3C-silicon carbide [F-43m, #216], substitutional Li on the C site (Li_C), defect charge +1, 2S = 2, off-center Li (vacancy-interstitial-like geometry), n_def = 1×10²⁰ cm⁻³, phonon-carrier scattering not included by r²SCAN + T-matrix and Boltzmann transport (remark: this method missed its lab check on dopants that give free carriers; the defect's scattering is probably a little low; leaves out scattering by the defect's spin or reorientation; may not be converged in the phonon mesh; rough, as a distortion around the defect is nearly unstable) -> lattice thermal conductivity at 300 K (free paths limited by boundaries to 20 nm) 26.2 W/(m K), lattice thermal conductivity at 300 K (free paths limited by boundaries to 100 nm) 48.9 W/(m K), lattice thermal conductivity at 300 K (free paths limited by boundaries to 1000 nm) 64.9 W/(m K)
α-beryllia, N in an interstitial position (N_i), q = -1, without phonon-carrier scattering, orientational average by r²SCAN + T-matrix and Boltzmann transport (remark: this method missed its lab check on dopants that give free carriers; the defect's scattering is probably a little low) -> lattice thermal conductivity at 300 K (1e17 defects/cm³) 353 W/(m K), lattice thermal conductivity at 300 K (1e18 defects/cm³) 347 W/(m K), lattice thermal conductivity at 300 K (1e19 defects/cm³) 303 W/(m K), lattice thermal conductivity at 300 K (1e20 defects/cm³) 155 W/(m K), lattice thermal conductivity at 300 K (1e21 defects/cm³) 47.1 W/(m K)
zinc-blende Ge0.5Si0.5, substitutional Au on the Si site (Au_Si), ordered model, q = +1, without phonon-carrier scattering by PBEsol (partly with r²SCAN force constants) + T-matrix and Boltzmann transport (remark: the same calculation in r2SCAN missed its lab check on dopants that give free carriers; rough, as it's largely extrapolated to long waves; rough, as its electronic state depends on the k-points; the real, disordered material conducts heat much less well; the force constants are rough) -> lattice thermal conductivity at 300 K (1e21 defects/cm³) 4.25 W/(m K)
zinc-blende ZnSe, substitutional P on the Zn site (P_Zn), 1E20 defects/cc, defect charge +1, free-carrier scattering off by r²SCAN + T-matrix and Boltzmann transport (remark: this method missed its lab check on dopants that give free carriers) -> lattice thermal conductivity at 300 K (with only the defect's mass change) 17.2 W/(m K)
aluminum antimonide [F-43m, #216], substitutional Ti on the Al site (Ti_Al), q = -1, S = 2/2, without phonon–carrier scattering, n_def = 1×10²⁰ cm⁻³ by r²SCAN + T-matrix and Boltzmann transport (remark: this method missed its lab check on dopants that give free carriers; leaves out scattering by the defect's spin or reorientation) -> lattice thermal conductivity at 300 K (with only the defect's mass change) 57.7 W/(m K)
C [Fd-3m], Bi on C's site, neutral, 1 unpaired electron by PBEsol (partly with r²SCAN force constants) + T-matrix and Boltzmann transport (remark: the same calculation in r2SCAN missed its lab check; leaves out scattering by the defect's spin or reorientation; from a small supercell, whose images affect the defect strongly) -> lattice thermal conductivity at 300 K (1e17 defects/cm³) 2280 W/(m K), lattice thermal conductivity at 300 K (1e18 defects/cm³) 2090 W/(m K), lattice thermal conductivity at 300 K (1e19 defects/cm³) 1350 W/(m K), lattice thermal conductivity at 300 K (1e20 defects/cm³) 374 W/(m K)
diamond cubic silicon, Te substitutional (Te_Si), charge state q = 0 by r²SCAN + T-matrix and Boltzmann transport (remark: this method missed its lab check; rough, as its electronic state depends on the k-points; sensitive to a small gap between the defect's levels) -> lattice thermal conductivity at 300 K (1e17 defects/cm³) 163 W/(m K), lattice thermal conductivity at 300 K (1e18 defects/cm³) 154 W/(m K), lattice thermal conductivity at 300 K (1e19 defects/cm³) 120 W/(m K), lattice thermal conductivity at 300 K (1e20 defects/cm³) 56.9 W/(m K)
wurtzite zinc(II) oxide, substitutional Mn on the Zn site (Mn_Zn), defect conc. 1E20/cm3, q = +1, 4 unpaired e⁻, directional avg., excl. free-carrier scattering by HSE06 (partly with r²SCAN force constants) + T-matrix and Boltzmann transport (remark: the same calculation in r2SCAN missed its lab check on dopants that give free carriers; leaves out scattering by the defect's spin or reorientation; from a small supercell, whose images affect the defect strongly) -> lattice thermal conductivity at 300 K (with only the defect's mass change) 53.7 W/(m K)